the gas-phase dissociation PhEt → Ph + C2H5, parent molecule: ethylbenzene; PBE0-D3(BJ)//ωB97X-D3(BJ) (remark: not checked against measurements); BDE at 0 K: 4.20 eV
splitting of a free SiCl$_2$Br$_2$ molecule into neutral SiCl$_2$Br and Br fragments; r2SCAN-D4//ωB97X-D3(BJ) (remark: not checked against measurements); BDE at 0 K: 3.76 eV
splitting of a free MoOCl(OH) molecule into neutral MoCl(OH) and O fragments; ωB97M-V//ωB97X-D3(BJ) (remark: not checked against measurements); BDE at 0 K: 6.59 eV
gas-phase dissociation PH2(NHtBu) → PH(NHtBu) + H; CCSD(T)//ωB97X-D3(BJ) (remark: not checked against measurements); BDE at 0 K: 3.18 eV
TiF$_4$(PH$_3$)(g) dissociating to TiF$_4$(g) and PH$_3$(g); B2GP-PLYP-D3(BJ)//ωB97X-D3(BJ) (remark: not checked against measurements); BDE at 0 K: 0.26 eV
bond breaking in a free PS molecule to give neutral P and S atoms; ωB97M-V//ωB97X-D3(BJ) (remark: not checked against measurements); BDE at 0 K: 4.61 eV
splitting of a free PbI$_4$ molecule into neutral PbI$_3$ and I fragments; CCSD(T)//ωB97X-D3(BJ) (remark: not checked against measurements); BDE at 0 K: 1.54 eV
gas-phase dissociation BCl3(py) → BCl3 + pyridine, py: pyridine; ωB97M-V//ωB97X-D3(BJ) (remark: not checked against measurements); BDE at 0 K: 1.13 eV